Computed values

compound & symmetry & system & functional & remark & result \\
\hline
alpha-Al$_2$O$_3$ & R-3c & Ni$_\text{Al}$ defect, charge 0, spin 1/2, about C1 symmetry, nucleus: O with 3 Al at 1.88 to 2.00 Å and 1 Ni at 1.89 Å, 1.89 Å from the atom with the most spin & r²SCAN on HSE06 geometries & in a test radical the isotropic part was over 25% off the all-electron value & Fermi contact hyperfine coupling a$_{iso}$ of ¹⁷O 1.75 MHz; axial component of the ¹⁷O hyperfine tensor, (A∥ − A$_{iso}$)/2 5.25 MHz \\
monoclinic HfO2 & P21/c & Ti on Hf's site next to interstitial Li, charge 0, spin 1/2, about C1 symmetry, nucleus: O with 1 Li at 2.07 Å, 3 Hf at 2.17 to 2.25 Å and 1 Ti at 2.24 Å, 2.24 Å from the atom with the most spin & HSE06 hybrid DFT & - & Fermi contact hyperfine coupling a$_{iso}$ of ¹⁷O 1.95 MHz; axial component of the ¹⁷O hyperfine tensor, (A∥ − A$_{iso}$)/2 -1.92 MHz; eQV_zz/h at the ¹⁷O nucleus 0.85 MHz; asymmetry of the EFG tensor 0.25; net unpaired spin inside the atomic Voronoi polyhedron 0.011 electrons; atomic p spin population ρ$_p$ (PAW sphere) 0.001 electrons \\
monoclinic ZrO2 & P21/c & Ti on Zr's site next to a vacancy of O, charge -1, spin 1/2, on the O site with 3 Zr at a mean 2.09 Å, about C1 symmetry, nucleus: O with 2 Zr at 2.03 to 2.12 Å and 1 Ti at 2.04 Å, 2.04 Å from the atom with the most spin & DD-PBE0 on HSE06 geometries & - & Fermi contact hyperfine coupling a$_{iso}$ of ¹⁷O 6.05 MHz; axial component of the ¹⁷O hyperfine tensor, (A∥ − A$_{iso}$)/2 -1.22 MHz; net unpaired spin inside the atomic Voronoi polyhedron 0.012 electrons \\
β-Ga$_2$O$_3$ & C2/m & Al$_\text{Ga}$-Li$_\text{Ga}$, charge -1, spin 1/2, on the Ga site with 4 O at a mean 1.84 Å and the Ga site with 6 O at a mean 2.00 Å, about C1 symmetry, nucleus: O with 2 Ga at 1.78 to 1.84 Å and 1 Li at 1.83 Å, 2.94 Å from the atom with the most spin & DD-PBE0 on HSE06 geometries & - & Fermi contact hyperfine coupling a$_{iso}$ of ¹⁷O -2.89 MHz; axial component of the ¹⁷O hyperfine tensor, (A∥ − A$_{iso}$)/2 -3.01 MHz; eQV_zz/h at the ¹⁷O nucleus -5.90 MHz; net unpaired spin inside the atomic Voronoi polyhedron 0.015 electrons \\